First-principles data

AlIn7As8 (space group F-43m), (311)-oriented surface by r2SCAN+rVV10 => surface formation energy 0.9 J/m²
cubic TaN, (210)-oriented surface by DFT (r2SCAN) (remark: perhaps lowered by a distortion) => surface formation energy 1.5 J/m²
Ca3Si2O7 (space group P21/c), (10-2) surface by DFT (r2SCAN) => surface formation energy 1.0 J/m²
V6Mo5Fe (space group Immm), (101) surface by DFT (r2SCAN) => surface formation energy 3.1 J/m²
In2IrLa (space group Cmcm), (112)-oriented surface by DFT (r2SCAN) => surface formation energy 0.9 J/m²
CdBa2Se3 (space group Pnma), (100)-oriented surface by r2SCAN+rVV10 => surface formation energy 0.7 J/m²
Hg2GeSiSb4 (space group I-4), (114) surface by r2SCAN+rVV10 => surface formation energy 0.6 J/m²
Ir3Ru (space group I4/mmm), (110)-oriented surface by DFT (r2SCAN) => surface formation energy 3.2 J/m²
inverse perovskite SnLa3N, (100)-oriented surface by DFT (r2SCAN) => surface formation energy 0.8 J/m²
CaGa2SnAs4 (space group I-42m), (100) surface by r2SCAN+rVV10 => surface formation energy 0.7 J/m²
Zn5TeSe4 (space group I-4m2), (101)-oriented surface by r2SCAN+rVV10 => surface formation energy 0.6 J/m²
A15 IrV3, (211)-oriented surface by DFT (r2SCAN) => surface formation energy 3.4 J/m²
InHf3O (space group Cmcm), (001)-oriented surface by DFT (r2SCAN) => surface formation energy 1.6 J/m²
Ca2MgWO6 (space group P21/c), (11-1) surface by r2SCAN+rVV10 => surface formation energy 1.5 J/m²
chalcopyrite GaCuS2, (101)-oriented surface by r2SCAN+rVV10 => surface formation energy 0.8 J/m²
AgLiO (space group I4/mmm), (001)-oriented surface by DFT (r2SCAN) => surface formation energy 0.5 J/m²